Relaxed structures from a DFT study of NH3 adsorbed on Mo(321) precovered with 6.3 Br per nm²

They can include metastable forms and reference structures, such as a clean host or a free molecule. Learned potentials proposed many of the starting structures, and made any amorphous part.

A slab (Br7H3Mo66N), relaxed in rev-vdW-DF2 with the first 30 atoms held:
77
Lattice="9.9571 0 0 -1.9914 11.1768 0 0 0 25" pbc="T T F"
Mo 0 0 6
Mo 7.966 1.863 6
Mo 5.974 3.726 6
Mo 3.983 5.588 6
Mo 1.991 7.451 6
Mo 0 9.314 6
Mo 2.987 0.532 6.841
Mo 0.996 2.395 6.841
Mo 8.961 4.258 6.841
Mo 6.97 6.121 6.841
Mo 4.978 7.983 6.841
Mo 2.987 9.846 6.841
Mo 5.974 1.065 7.683
Mo 3.983 2.927 7.683
Mo 1.991 4.79 7.683
Mo 0 6.653 7.683
Mo 7.966 8.516 7.683
Mo 5.974 10.379 7.683
Mo 8.961 1.597 8.525
Mo 6.97 3.46 8.525
Mo 4.978 5.322 8.525
Mo 2.987 7.185 8.525
Mo 0.996 9.048 8.525
Mo -0.996 10.911 8.525
Mo 3.983 0.266 9.366
Mo 1.991 2.129 9.366
Mo 0 3.992 9.366
Mo 7.966 5.854 9.366
Mo 5.974 7.717 9.366
Mo 3.983 9.58 9.366
Mo 6.993 0.805 10.204
Mo 4.999 2.661 10.223
Mo 3.003 4.526 10.212
Mo 1.014 6.393 10.231
Mo -0.975 8.24 10.212
Mo 6.999 10.113 10.224
Mo 0.031 1.334 11.044
Mo 6.002 5.036 11.038
Mo 8.002 3.184 11.05
Mo 4.02 6.899 11.075
Mo 2.027 8.771 11.072
Mo 0.048 10.62 11.057
Mo 3.001 1.874 11.85
Mo 5.005 9.308 11.844
Mo 1.017 3.719 11.914
Mo -0.993 5.57 11.879
Mo 6.992 7.454 11.918
Mo 3.022 11.161 11.907
Mo 7.996 0.498 12.729
Mo 6.01 2.372 12.736
Mo 2.005 6.055 12.728
Mo 7.995 9.858 12.728
Mo 3.987 4.206 12.788
Mo -0.007 7.93 12.79
Mo 1.061 1.086 13.457
Mo 6.988 4.799 13.494
Mo 4.998 6.627 13.465
Mo 1.047 10.496 13.482
Mo 8.969 2.937 13.556
Mo 3.002 8.492 13.57
Mo 3.992 1.582 14.331
Mo 2.027 3.451 14.318
Mo -0.066 5.283 14.334
Mo 7.971 7.207 14.29
Mo 5.889 9.099 14.294
Mo 4.064 10.883 14.268
Br 0.956 8.666 15.295
N 8.622 2.222 15.704
H 8.804 1.215 15.782
Br 4.267 7.508 15.836
H 7.644 2.368 15.982
Br 1.862 1.358 16.066
Br 7.697 5.283 16.1
Br 7.58 8.983 16.27
H 9.228 2.704 16.378
Br 1.487 4.942 16.408
Br 5.459 0.91 16.469

A slab (Br7H3Mo66N), relaxed in rev-vdW-DF2 with the first 30 atoms held:
77
Lattice="9.9571 0 0 -1.9914 11.1768 0 0 0 25" pbc="T T F"
Mo 0 0 6
Mo 7.966 1.863 6
Mo 5.974 3.726 6
Mo 3.983 5.588 6
Mo 1.991 7.451 6
Mo 0 9.314 6
Mo 2.987 0.532 6.841
Mo 0.996 2.395 6.841
Mo 8.961 4.258 6.841
Mo 6.97 6.121 6.841
Mo 4.978 7.983 6.841
Mo 2.987 9.846 6.841
Mo 5.974 1.065 7.683
Mo 3.983 2.927 7.683
Mo 1.991 4.79 7.683
Mo 0 6.653 7.683
Mo 7.966 8.516 7.683
Mo 5.974 10.379 7.683
Mo 8.961 1.597 8.525
Mo 6.97 3.46 8.525
Mo 4.978 5.322 8.525
Mo 2.987 7.185 8.525
Mo 0.996 9.048 8.525
Mo -0.996 10.911 8.525
Mo 3.983 0.266 9.366
Mo 1.991 2.129 9.366
Mo 0 3.992 9.366
Mo 7.966 5.854 9.366
Mo 5.974 7.717 9.366
Mo 3.983 9.58 9.366
Mo 6.989 0.802 10.213
Mo 4.991 2.669 10.224
Mo 3.002 4.523 10.218
Mo 1.016 6.39 10.233
Mo -0.961 8.247 10.206
Mo 6.99 10.128 10.211
Mo 0.019 1.329 11.046
Mo 8.008 3.179 11.043
Mo 6.008 5.033 11.061
Mo 4.025 6.893 11.065
Mo 2.047 8.771 11.08
Mo 0.046 10.622 11.054
Mo 2.985 1.862 11.845
Mo 6.994 7.449 11.831
Mo 1.008 3.719 11.923
Mo -0.972 5.585 11.888
Mo 5.022 9.326 11.886
Mo 3.005 11.172 11.902
Mo 5.99 2.324 12.722
Mo 1.998 6.055 12.742
Mo 7.999 9.812 12.717
Mo 7.958 0.51 12.774
Mo 3.977 4.183 12.812
Mo 0.004 7.927 12.793
Mo 6.973 4.781 13.438
Mo 1.02 1.064 13.458
Mo 4.979 6.773 13.482
Mo 3.026 8.502 13.493
Mo 1.046 10.466 13.486
Mo 8.927 2.988 13.567
Mo 3.957 1.515 14.322
Mo 1.973 3.415 14.31
Mo 7.923 7.194 14.266
Mo 6.08 8.993 14.262
Mo -0.009 5.316 14.384
Mo 4.049 10.939 14.373
Br 5.064 4.922 15.308
Br 1.144 8.667 15.375
N 8.538 2.526 15.782
Br 1.766 1.323 16.04
H 8.739 1.534 15.96
H 7.549 2.668 16.026
H 9.112 3.078 16.43
Br 1.657 4.904 16.398
Br 5.351 1.312 16.466
Br 5.458 9.845 16.532
Br 8.469 6.237 16.55

A slab (Br7H3Mo66N), relaxed in rev-vdW-DF2 with the first 30 atoms held:
77
Lattice="9.9571 0 0 -1.9914 11.1768 0 0 0 25" pbc="T T F"
Mo 0 0 6
Mo 7.966 1.863 6
Mo 5.974 3.726 6
Mo 3.983 5.588 6
Mo 1.991 7.451 6
Mo 0 9.314 6
Mo 2.987 0.532 6.841
Mo 0.996 2.395 6.841
Mo 8.961 4.258 6.841
Mo 6.97 6.121 6.841
Mo 4.978 7.983 6.841
Mo 2.987 9.846 6.841
Mo 5.974 1.065 7.683
Mo 3.983 2.927 7.683
Mo 1.991 4.79 7.683
Mo 0 6.653 7.683
Mo 7.966 8.516 7.683
Mo 5.974 10.379 7.683
Mo 8.961 1.597 8.525
Mo 6.97 3.46 8.525
Mo 4.978 5.322 8.525
Mo 2.987 7.185 8.525
Mo 0.996 9.048 8.525
Mo -0.996 10.911 8.525
Mo 3.983 0.266 9.366
Mo 1.991 2.129 9.366
Mo 0 3.992 9.366
Mo 7.966 5.854 9.366
Mo 5.974 7.717 9.366
Mo 3.983 9.58 9.366
Mo 6.989 0.813 10.203
Mo 4.993 2.669 10.222
Mo 3.006 4.523 10.213
Mo 1.017 6.389 10.24
Mo -0.97 8.239 10.215
Mo 6.992 10.118 10.209
Mo 0.023 1.33 11.043
Mo 8.012 3.187 11.044
Mo 6.015 5.036 11.077
Mo 4.03 6.892 11.073
Mo 2.033 8.762 11.076
Mo 0.043 10.617 11.055
Mo 2.992 1.865 11.848
Mo 5 9.319 11.81
Mo 1.016 3.72 11.92
Mo -0.969 5.584 11.9
Mo 6.995 7.456 11.911
Mo 3.007 11.164 11.896
Mo 7.98 0.502 12.727
Mo 5.995 2.328 12.721
Mo 2.015 6.048 12.738
Mo 7.972 9.822 12.711
Mo 3.99 4.18 12.804
Mo -0.014 7.921 12.818
Mo 1.033 1.063 13.455
Mo 6.987 4.779 13.456
Mo 4.987 6.797 13.507
Mo 3.02 8.487 13.494
Mo 1.017 10.478 13.482
Mo 8.936 2.98 13.563
Mo 4.067 10.839 14.249
Mo 3.955 1.536 14.334
Mo 2.002 3.388 14.308
Mo 5.968 9.124 14.307
Mo -0.054 5.296 14.382
Mo 7.967 7.194 14.35
Br 5.047 4.886 15.29
Br 1.101 8.649 15.348
N 8.536 2.381 15.74
H 8.63 1.363 15.837
H 7.579 2.62 16.022
Br 1.785 1.312 16.072
Br 1.718 4.96 16.335
Br 5.427 0.855 16.449
H 9.183 2.822 16.402
Br 7.325 8.981 16.408
Br 8.393 5.717 16.51

A slab (Br7Mo66), relaxed in rev-vdW-DF2 with the first 30 atoms held:
73
Lattice="9.9571 0 0 -1.9914 11.1768 0 0 0 25" pbc="T T F"
Mo 0 0 6
Mo 7.966 1.863 6
Mo 5.974 3.726 6
Mo 3.983 5.588 6
Mo 1.991 7.451 6
Mo 0 9.314 6
Mo 2.987 0.532 6.841
Mo 0.996 2.395 6.841
Mo 8.961 4.258 6.841
Mo 6.97 6.121 6.841
Mo 4.978 7.983 6.841
Mo 2.987 9.846 6.841
Mo 5.974 1.065 7.683
Mo 3.983 2.927 7.683
Mo 1.991 4.79 7.683
Mo 0 6.653 7.683
Mo 7.966 8.516 7.683
Mo 5.974 10.379 7.683
Mo 8.961 1.597 8.525
Mo 6.97 3.46 8.525
Mo 4.978 5.322 8.525
Mo 2.987 7.185 8.525
Mo 0.996 9.048 8.525
Mo -0.996 10.911 8.525
Mo 3.983 0.266 9.366
Mo 1.991 2.129 9.366
Mo 0 3.992 9.366
Mo 7.966 5.854 9.366
Mo 5.974 7.717 9.366
Mo 3.983 9.58 9.366
Mo 6.989 0.812 10.202
Mo 4.993 2.67 10.224
Mo 3.006 4.525 10.209
Mo 1.017 6.392 10.241
Mo -0.972 8.244 10.214
Mo 6.991 10.113 10.211
Mo 0.029 1.309 11.023
Mo 8.014 3.183 11.059
Mo 6.013 5.036 11.084
Mo 4.028 6.895 11.074
Mo 2.032 8.764 11.08
Mo 0.044 10.617 11.063
Mo 4.999 9.323 11.813
Mo 2.99 1.867 11.852
Mo 1.015 3.714 11.909
Mo -0.975 5.603 11.886
Mo 6.992 7.451 11.92
Mo 3.009 11.166 11.903
Mo 7.982 0.498 12.745
Mo 6.001 2.325 12.728
Mo 2.013 6.046 12.735
Mo 7.971 9.818 12.718
Mo 3.977 4.177 12.802
Mo -0.014 7.917 12.823
Mo 8.951 2.983 13.447
Mo 1.003 1.057 13.472
Mo 6.983 4.773 13.476
Mo 4.98 6.801 13.509
Mo 3.018 8.492 13.495
Mo 1.016 10.486 13.488
Mo 3.936 1.541 14.335
Mo 1.968 3.389 14.314
Mo 5.97 9.121 14.314
Mo 4.077 10.849 14.264
Mo -0.075 5.262 14.363
Mo 7.964 7.175 14.358
Br 5 4.872 15.259
Br 1.087 8.65 15.34
Br 1.742 1.355 16.057
Br 1.705 5.008 16.308
Br 5.45 0.909 16.417
Br 8.315 5.565 16.443
Br 7.32 8.882 16.414
